* CsNiWCl6 in #51, double counting: following, kelvin: 600: PBEsol+DMFT at 600 K smaller of the magnetic-ion shares of the valence and conduction band edge states in DMFT, taken as 0 when no gap exists or a wide band sets it 0.0 %
* Cs2NiO3 in #2, double counting: following, kelvin: 600: PBEsol+DMFT at 600 K smaller of the magnetic-ion shares of the valence and conduction band edge states in DMFT, taken as 0 when no gap exists or a wide band sets it 0.0 %